[r2SCAN] Zr substituting for Al at the Σ3 (112)[1-10] symmetric tilt grain boundary in CsCl-type NiAl, one solute atom per 0.80 nm² (remark: not checked against measurements): minimum segregation energy over all sites, relative to a substitutional site in bulk NiAl (negative if bound) = -0.18 eV